tetragonal V2FeNi3Zn6 [I4mm, no. 107] | SevenNet-l3i5 (machine-learned potential) | bulk modulus: 146 GPa
monoclinic K2HgTe2(0 1 0) surface [C2/m, no. 12], 3.5 Å slab | SG4 (remark: doubtful: it includes the strain energy of another functional's geometry) | surface energy: 0.1 J/m2
tetragonal Ti5Ru4Rh [P4/mmm, no. 123] | PET-OMAD-S (machine-learned potential) | formation energy: -0.8 eV/atom
BaZrWN4 [P21/m] | HSE06 | volume: 17 Å³/atom
WPd12 [Im-3], neutral C interstitial, 26-atom cell | PBEsol | density of states within about 0.4 eV of the Fermi level: 0.930 states/eV per atom
rhombohedral Ag2Cu5(0001) surface [R-3m, no. 166], 14.8 Å slab | EAM (force field) | surface energy: 0.9 J/m2
cubic YPdAuIn(1 1 0) surface [F-43m, no. 216], 7.2 Å slab | r²SCAN+SOC | work function: 3.8 eV
Mg3RhAl3Si2 [P-62m] | PBEsol (remark: without LO-TO splitting) | highest zone-center phonon: 332 cm-1